monoclinic MgNi3 (C2/m) / PBEsol+DMFT / long-time d-shell moment in the paramagnet (maximum over sites) 0.227 μ_B / maximum instantaneous local moment of a d shell 0.991 μ_B
orthorhombic BrCs2I3Sn(100) slab (Immm), 5.8 Å thick film / rMS-RPBEl / calculated VBM–CBM gap 1.80 eV
KTaO3 (Pm-3m), Ir substituting for Ta, 1 in 7 / PBEsol (remark: doubtful: two programs disagree under PBEsol) / substitution energy E_sub 8.55 eV
tetragonal BW2 (I4/mcm) / vdW-DF-cx / D(E) averaged from about 0.4 eV below to about 0.4 eV above EF 0.551 states/eV per atom
tetragonal Ni2PSiY(100) slab (I4mm), 3.9 Å thick film / r2SCAN / D(E) averaged from about 0.2 eV below to about 0.2 eV above EF 0.475 states/eV per atom
tetragonal BCCuY(100) slab (P4/nmm), 3.5 Å thick film / PBEsol / E_surf 1.99 J/m²
CrB-type GeY(110) slab, 15.8 Å thick film / HSE06 / vacuum work function 2.28 eV
cubic Co2Ta (Fd-3m) / r2SCAN / D(E) averaged from about 0.4 eV below to about 0.4 eV above EF 1.005 states/eV per atom / spin polarisation in the vicinity of the Fermi level 1.33 % / largest single-site spin moment (m_max) 1.397 μ_B
tetragonal Al5PSb4 (I-4), V_Al[0] (next to 4 Sb), periodic cell with 40 atoms / PBEsol (remark: doubtful: the moment doesn't fit the electron count, so bands are partly filled on this k-mesh) / calculated maximum bandgap in the neighbourhood of the Fermi energy 0.860 eV / calculated HOMO-LUMO energy gap ΔEHL 0.000 eV
triclinic B2S5Sr2 (P1), P_S (site 5 of 5), on 1 of 20 sublattice sites / PBEsol / substitution energy E_sub 2.75 eV
orthorhombic MgTe(010) slab (Pmmn), 21.0 Å thick film / HSE06 / calculated VBM–CBM gap 3.21 eV; vs expt.: bulk MgTe (phase not stated): band gap = 3.5 eV (approximate)
ScZnIn (P63mc), (11-20) surface, 8.9 Å film / r2SCAN / vacuum work function 4.42 eV
trigonal As8Ga9N (P31m), As_Ga[0] (site 1 of 4), 36-atom supercell, referenced to the pure elements / HSE06 (remark: doubtful: it includes the strain energy of another functional's geometry) / formation enthalpy 1.80 eV
Hf2CoNi6 (C2/m), (001) surface, 11.9 Å film / r2SCAN+rVV10 (remark: doubtful: it includes the strain energy of another functional's geometry) / E_surf 2.70 J/m²
orthorhombic Ca3GaIn(001) slab (Cmcm), 10.5 Å thick film / HSEsol (remark: doubtful: it includes the strain energy of another functional's geometry) / E_surf 0.68 J/m²
wolframite-type NiMoO4 (P2/c), Au substituting for Mo, 1 in 4 / r2SCAN (remark: not the ground state) / net spin magnetization integrated over the cell 7 μ_B / largest single-site spin moment (m_max) 1.613 μ_B
Pt5S5Se4Te (P3m1), neutral S-on-Pt antisite (site 1 of 5), 45-atom cell / r2SCAN+D3(BJ) / D(E) averaged from about 0.4 eV below to about 0.4 eV above EF 0.222 states/eV per atom
MnP-type FeAs (Pnma) / LDA (remark: not the ground state) / D(E) averaged from about 0.2 eV below to about 0.2 eV above EF 0.819 states/eV per atom / spin polarisation in the vicinity of the Fermi level -64.66 % / largest single-site spin moment (m_max) 0.554 μ_B; vs expt.: ordered moment = 0.5 μB (MnP type, for Fe, double-helical magnetic order)
orthorhombic Ga2GePd8 (Immm) / PET-OMAD-S (machine-learned potential) / formation energy per atom -0.50 eV atom⁻¹
double perovskite Ca2FeO6Sb / PBEsol+DMFT (remark: not the ground state) / long-time d-shell moment in the paramagnet (maximum over sites) 4.699 μ_B / maximum instantaneous local moment of a d shell 4.728 μ_B
tetragonal Ni2RhSc3(110) slab (P4/mmm), 6.6 Å thick film / BEEF-vdW / vacuum work function 3.91 eV
Hf2B3C (Imm2) / PBEsol / D(E) averaged from about 0.4 eV below to about 0.4 eV above EF 0.274 states/eV per atom
orthorhombic Ge3Si5Sn2 (Imm2), Ge_Sn[0] (next to 2 Ge and 2 Si), periodic cell with 30 atoms / r2SCAN-L / calculated maximum bandgap in the neighbourhood of the Fermi energy 0.387 eV / calculated HOMO-LUMO energy gap ΔEHL 0.387 eV
orthorhombic Hf5IrNi2 (Fmmm), Ir_Ni[0], periodic cell with 32 atoms / r2SCAN / average outward movement of the atoms coordinating the defect site 0.036 Å / max. displacement of host atoms 0.089 Å
tetragonal FeTaTi2(110) slab (P4/mmm), 8.4 Å thick film / r2SCAN / vacuum work function 4.33 eV
Sc4Ga2O, (100) film, about 8 Å thick (on the ordered crystal's own axes), with Y for the outermost Sc / PBEsol / mean distance to the closest neighbouring atom 2.408 Å / thickness excluding van der Waals radii 7.176 Å / substituent–host nearest-neighbor distance in the film 2.144 Å
cubic AsPtSb(001) slab (P213), 6.2 Å thick film / r2SCAN / calculated VBM–CBM gap 0.40 eV
rhombohedral AgPt4(10-11) slab (R-3m), 7.2 Å thick film / vdW-DF-C09 / D(E) averaged from about 0.2 eV below to about 0.2 eV above EF 1.395 states/eV per atom
Mg3Cd5S6Se2 (Cm), neutral Mg vacancy (next to 3 S and 1 Se), 32-atom cell / HSE06 (remark: doubtful: the run may have ended in a false, metastable or unconverged electronic or spin state) / calculated HOMO-LUMO energy gap ΔEHL 0.000 eV
Ba2MnO3 (C2/c), La substituting for Ba (site 2 of 2), 1 in 8 / HISS (remark: not the ground state) / calculated HOMO-LUMO energy gap ΔEHL 1.168 eV / net spin magnetization integrated over the cell 19 μ_B / largest single-site spin moment (m_max) 4.167 μ_B
CdClI, Br_Cl in a sheet, on 1 of 12 sublattice sites / LDA / conduction band minimum below the vacuum level 3.43 eV
tetragonal GaNiSc2 (P4/mmm) / PBEsol / D(E) averaged from about 0.4 eV below to about 0.4 eV above EF 0.644 states/eV per atom